gamma′-Ni3Al (Pm-3m) | DFT-r2SCAN | magnetic moment 0.23 μB/atom [measured: saturation moment per atom = 0.0575 μB (L12)]